Formula, System, Theory, Remark, Result
"HNO₃ adsorbed on silanol-terminated α-cristobalite SiO₂(101), 4.9 single (non-geminal) silanols per nm²", "molecular adsorbate, areal density 0.61 nm⁻²", HSE06-D3//r²SCAN+rVV10, the same calculation in r2SCAN+rVV10 missed its lab check, adsorption energy (negative if bound) -0.71 eV
"ZrCp(NMe2)3 adsorbed on Si0.5Ge0.5(100)-(2×1), with one Cl on each dimer atom", "coverage 0.82 per nm², intact", rev-vdW-DF2//r²SCAN+rVV10, "not checked against measurements; the gap nearly closes, so it's sensitive to the cell and method; one random arrangement of the alloy", adsorption energy (negative if bound) -0.57 eV
EtI adsorbed on amorphous Al2O3 with 7.2 OH per nm², "molecular adsorbate, areal density 0.90 nm⁻²", HSE06-D3//r²SCAN+rVV10, "not checked against measurements; one small patch, and a learned potential made the glass; the surface is metastable, as it has a lower form", adsorption energy (negative if bound) -0.77 eV
SiI3CH2CHCH2 adsorbed on Si-terminated MnP-type RhSi(011) (axes b < a < c), -, RPBE//rev-vdW-DF2, the same calculation in rev-vdW-DF2 missed its lab check, "adsorption energy (negative if bound) -0.01 eV; formation energy (against CH4(g), SiH4(g), HI(g) and H2(g)) 1.47 eV"
"CH2F2 adsorbed on bare NiSi(010), in the setting Pnma, whose b is the shortest axis", "coverage 0.89 per nm², intact", rev-vdW-DF2, "not checked against measurements; the thin slab distorts; the surface is metastable, as it has a lower form; at best metastable, as a reacted form is lower in r2SCAN+rVV10", adsorption energy (negative if bound) -0.19 eV
CF₂ adsorbed on Cl-terminated Ge(100)-(2×1) with one Cl per dimer atom, "molecular adsorbate, areal density 0.78 nm⁻²", ωB97M-V//r²SCAN+rVV10, "not checked against measurements; distant slab atoms move, so it may depend on the cell's size; at best metastable, as a reacted form is lower in r2SCAN+rVV10; a bond of the surface opens", adsorption energy (negative if bound) -0.47 eV
adsorbed C₂H₄ on Si(110):H with every surface Si site bearing one H, "molecular adsorbate, areal density 0.80 nm⁻²", r²SCAN+rVV10, "not checked against measurements; at best metastable, as a reacted form is lower in r2SCAN+rVV10", adsorption energy (negative if bound) -0.16 eV
MoCp(CO)2(NO) adsorbed on Mo(110) precovered with 1.1 (Cp) per nm², cell cross-section 1.75 nm^2, rev-vdW-DF2, this method missed its lab check on clean surfaces; it may split as it lands, adsorption energy (negative if bound) -6.23 eV